BLYP gives SnO2 (space group Fd-3m) (-2.4% uniaxial strain along [110]) a strain energy of 3.704 meV atom⁻¹ and a uniaxial stress (+ tensile, − compressive) of -3.021 GPa.